| compound | symmetry | method | remark | result |
|---|---|---|---|---|
| NaGaGe2O6 pyroxene | - | at 0 K, the Pockels tensor | - | maximum rij^S 0.00 pm/V; maximum clamped n³r/ε (ε along the applied field) 0.00 pm/V; constant-strain EO figure of merit n³r in the most favorable direction 0.0 pm/V |
| SrPb(CO3)2 | R3m | at 0 K, r2SCAN | - | maximum rij^S 6.97 pm/V; highest clamped EO figure of merit n³r 48.3 pm/V; maximum clamped electro-optic figure of merit n³r/ε (ε along the field) 2.77 pm/V |
| ScNbO3F2 | Pc | at 0 K, r2SCAN | - | maximum rij^S 17.39 pm/V; constant-strain EO figure of merit n³r in the most favorable direction 130.2 pm/V; maximum clamped n³r/ε (ε along the applied field) 12.15 pm/V |
| KHSe | R3m | at 0 K, r2SCAN+rVV10 | - | maximum rij^S 2.38 pm/V; constant-strain EO figure of merit n³r in the most favorable direction 12.6 pm/V; maximum clamped n³r/ε (ε along the applied field) 2.45 pm/V |
| Cd3AsBr3 | Pm | at 0 K, r2SCAN+rVV10 | - | maximum rij^S 7.08 pm/V; constant-strain EO figure of merit n³r in the most favorable direction 72.3 pm/V; maximum clamped n³r/ε (ε along the applied field) 7.96 pm/V |
| Li2NbOF5 | Cm | at 0 K, r2SCAN | - | maximum rij^S 5.02 pm/V; maximum clamped n³r/ε (ε along the applied field) 2.34 pm/V; constant-strain EO figure of merit n³r in the most favorable direction 21.5 pm/V |
| Li5Ca4MgAs5 | R3m | at 0 K, r2SCAN+rVV10 | - | maximum rij^S 5.43 pm/V; constant-strain EO figure of merit n³r in the most favorable direction 135.7 pm/V; maximum clamped n³r/ε (ε along the applied field) 4.58 pm/V |
| Ag2HgI4 | I-4 | at 0 K, r2SCAN | - | maximum rij^S 14.36 pm/V; constant-strain EO figure of merit n³r in the most favorable direction 160.6 pm/V; maximum clamped n³r/ε (ε along the applied field) 18.32 pm/V |
| Ba3ZrTi2O9 | Cm | at 0 K, r2SCAN | - | maximum rij^S 66.59 pm/V; highest clamped EO figure of merit n³r 789.7 pm/V; maximum clamped n³r/ε (ε along the applied field) 7.90 pm/V |
| CsOH | Cmc21 | at 0 K, r2SCAN | - | maximum rij^S 2.81 pm/V; constant-strain EO figure of merit n³r in the most favorable direction 13.1 pm/V; maximum clamped n³r/ε (ε along the applied field) 1.08 pm/V |
| orthorhombic Li3AlF6 | - | at 0 K, r2SCAN | - | maximum rij^S 0.23 pm/V; constant-strain EO figure of merit n³r in the most favorable direction 0.6 pm/V; maximum clamped n³r/ε (ε along the applied field) 0.09 pm/V |
| CaSbO2I | I4mm | at 0 K, r2SCAN | - | maximum rij^S 13.94 pm/V; highest clamped EO figure of merit n³r 153.6 pm/V; maximum clamped n³r/ε (ε along the applied field) 9.40 pm/V |
| Ba3Nb6Si4O26 | P31m | at 0 K, r2SCAN | - | maximum rij^S 29.36 pm/V; constant-strain EO figure of merit n³r in the most favorable direction 247.6 pm/V; maximum clamped n³r/ε (ε along the applied field) 13.65 pm/V |
| RbKTa2O6 | P4/mmm | at 0 K, r2SCAN | - | maximum rij^S 81.47 pm/V; constant-strain EO figure of merit n³r in the most favorable direction 869.4 pm/V; maximum clamped n³r/ε (ε along the applied field) 8.87 pm/V |
| Li3TaO4 | C2/m | at 0 K, the Pockels tensor | - | maximum rij^S 0.00 pm/V; maximum clamped n³r/ε (ε along the applied field) 0.00 pm/V; constant-strain EO figure of merit n³r in the most favorable direction 0.0 pm/V |
| SrHgGeSe4 | Ama2 | at 0 K, r2SCAN+rVV10 | - | maximum rij^S 2.68 pm/V; constant-strain EO figure of merit n³r in the most favorable direction 62.2 pm/V; maximum clamped n³r/ε (ε along the applied field) 4.79 pm/V |
| CsCd(NO2)3 | R3 | at 0 K, r2SCAN | - | maximum rij^S 2.88 pm/V; maximum clamped electro-optic figure of merit n³r/ε (ε along the field) 2.48 pm/V; highest clamped EO figure of merit n³r 13.9 pm/V |
| CsHf(OH)5 | Cm | at 0 K, r2SCAN | - | maximum rij^S 5.48 pm/V; constant-strain EO figure of merit n³r in the most favorable direction 26.5 pm/V; maximum clamped n³r/ε (ε along the applied field) 2.89 pm/V |
| Li3SiO3F | Cmc2_1 | at 0 K, r2SCAN | - | maximum rij^S 2.29 pm/V; constant-strain EO figure of merit n³r in the most favorable direction 8.6 pm/V; maximum clamped n³r/ε (ε along the applied field) 1.31 pm/V |
| Li3Al2Nb3O12 | R3 | at 0 K, r2SCAN | - | maximum rij^S 23.18 pm/V; constant-strain EO figure of merit n³r in the most favorable direction 240.4 pm/V; maximum clamped n³r/ε (ε along the applied field) 6.76 pm/V |
| Nowotny–Juza LiZnP | - | at 0 K, r2SCAN | - | maximum rij^S 4.39 pm/V; highest clamped EO figure of merit n³r 114.0 pm/V; maximum clamped electro-optic figure of merit n³r/ε (ε along the field) 8.01 pm/V |
| CsGeBrCl2 | Pna21 | at 0 K, r2SCAN | - | maximum rij^S 10.01 pm/V; highest clamped EO figure of merit n³r 58.7 pm/V; maximum clamped electro-optic figure of merit n³r/ε (ε along the field) 8.60 pm/V |
| AgAlCl4 | I-4 | at 0 K, r2SCAN+rVV10 | - | maximum rij^S 4.10 pm/V; constant-strain EO figure of merit n³r in the most favorable direction 19.1 pm/V; maximum clamped n³r/ε (ε along the applied field) 4.13 pm/V |
| beta-Sc(IO3)3 | - | at 0 K, r2SCAN | relaxed again to a c axis 8% shorter than its try's | maximum rij^S 8.23 pm/V; highest clamped EO figure of merit n³r 54.0 pm/V; maximum clamped n³r/ε (ε along the applied field) 7.20 pm/V |